compound & system & functional & remark & ²H quadrupole coupling constant C_Q [MHz] & electric field gradient asymmetry parameter \\
\hline
amorphous oxide with a metal composition of In:Ga:Zn = 2:3:1 & H atom (neighbours In at 1.91 Å (which has 6 O), In at 2.06 Å (6 O); nearest O at 2.55 and 2.59 Å) at an O vacancy holding one H (charge +1; as H on metal; the missing O was bonded to 3 In and 1 Ga; nearest metals In at 2.3 Å, In at 2.4 Å, Ga at 2.4 Å, In at 2.5 Å and Ga at 2.8 Å) & r2SCAN meta-GGA & such values missed their lab check, which had only other elements; a learned potential made the glass & 0.031 & 0.64 \\
gallium zinc oxide (amorphous, 1 Ga per 1 Zn) & H atom (of a hydroxyl; nearest O at 0.983 and 1.71 Å; its O has Ga at 1.93 Å (which has 5 O), Zn at 2.02 Å (5 O), Zn at 2.14 Å (4 O)) at interstitial H (charge +1; as a hydroxyl; nearest metals Zn at 2.3 Å, Ga at 2.6 Å, Ga at 2.6 Å, Zn at 2.6 Å and Zn at 2.7 Å) & r2SCAN meta-GGA & such values missed their lab check, which had only other elements; a learned potential made the glass & 0.227 & 0.06 \\
amorphous In-Zn oxide (In:Zn = 1:5) & H atom (neighbours Zn at 1.71 Å (which has 3 O), Zn at 1.73 Å (3 O), Zn at 2.23 Å (3 O); nearest O at 2.60 and 2.81 Å) at an O vacancy holding one H (charge +1; as H on metal; the missing O was bonded to 4 Zn; nearest metals Zn at 1.9 Å, Zn at 2.0 Å, Zn at 2.1 Å, Zn at 2.1 Å and Zn at 3.5 Å) & r2SCAN meta-GGA & such values missed their lab check, which had only other elements; a learned potential made the glass & 0.047 & 0.50 \\
indium zinc oxide (amorphous, 5 In per 1 Zn) & H atom (of a hydroxyl; nearest O at 0.970 and 2.86 Å; its O has In at 2.17 Å (which has 5 O), In at 2.30 Å (5 O), In at 2.36 Å (5 O)) at two interstitial H from a split H2 (charge 0; as one H on metal and a hydroxyl; the metals nearest to either H are In at 1.8 Å, Zn at 2.3 Å, Zn at 2.4 Å, In at 2.8 Å and In at 2.8 Å) & r2SCAN meta-GGA & such values missed their lab check, which had only other elements; a learned potential made the glass & 0.290 & 0.00 \\
amorphous Ga-Zn oxide (Ga:Zn = 1:5) & H atom (neighbours Zn at 1.77 Å (which has 2 O), Zn at 1.95 Å (4 O), Zn at 2.05 Å (2 O); nearest O at 2.55 and 2.73 Å) at an O vacancy with one H 2.6 Å away (charge -1; as H on metal; the missing O was bonded to 1 Ga and 2 Zn; the metals nearest to the vacant site are Zn at 1.4 Å, Zn at 1.5 Å, Zn at 1.8 Å, Ga at 2.5 Å and Zn at 2.9 Å) & r2SCAN meta-GGA & such values missed their lab check, which had only other elements; a learned potential made the glass; it may ionize in a larger cell; metals trap two of the electrons, and in HSE06 such forms are almost never as stable as charge +1 & 0.029 & 0.59 \\
indium gallium oxide (amorphous, 1 In per 5 Ga) & H atom (neighbours Ga at 1.58 Å (which has 3 O); nearest O at 2.62 and 2.67 Å; H at 2.23 Å) at an O vacancy holding two H (charge 0; as two H on metals; the missing O was bonded to 3 Ga; nearest metals Ga at 1.9 Å, Ga at 2.0 Å, Ga at 2.1 Å, Ga at 3.7 Å and Ga at 3.9 Å) & r2SCAN meta-GGA & such values missed their lab check, which had only other elements; a learned potential made the glass & 0.071 & 0.13 \\
indium zinc oxide (amorphous, 1 In per 2 Zn) & H atom (of a hydroxyl; nearest O at 0.965 and 2.73 Å; its O has Zn at 2.05 Å (which has 4 O), In at 2.14 Å (5 O)) at interstitial H (charge -1; as a hydroxyl; nearest metals Zn at 2.7 Å, In at 2.7 Å, Zn at 2.8 Å, Zn at 3.1 Å and Zn at 3.1 Å) & r2SCAN meta-GGA & such values missed their lab check, which had only other elements; a learned potential made the glass; it may ionize in a larger cell; metals trap two of the electrons, and in HSE06 such forms are almost never as stable as charge +1; includes a lasting rearrangement of the glass & 0.310 & 0.06 \\
indium gallium oxide (amorphous, 3 In per 1 Ga) & H atom (neighbours In at 1.92 Å (which has 5 O), In at 1.94 Å (5 O), In at 2.43 Å (6 O); nearest O at 2.44 and 2.58 Å) at interstitial H (charge -1; as H on metal; nearest metals In at 1.9 Å, In at 1.9 Å, In at 2.4 Å, In at 3.1 Å and In at 3.2 Å) & HSE06 on r²SCAN geometries & such values missed their lab check, which had only other elements; a learned potential made the glass; usually not the lowest form at this charge & 0.051 & 0.41 \\